[r²SCAN+D3(BJ)] In2S3 in Pbam: calculated minimum direct band gap = 1.691 eV [expt.: In2S3 (β, I41/amd): smallest direct gap = 2.03 eV (300 K, optical)]
[DFT (LDA)] orthorhombic CsPSSe2(110) slab in Immm, 17.0 Å thin film: calculated minimum direct band gap = 1.399 eV
[hybrid DFT (HSE06)] orthorhombic CdBaS2(001) slab in Pnma, 6.9 Å thin film: calculated minimum direct band gap = 3.183 eV
[hybrid DFT (HSE06)] tetragonal CdFrP(100) slab in P4/nmm, 9.0 Å thin film: calculated minimum direct band gap = 0.823 eV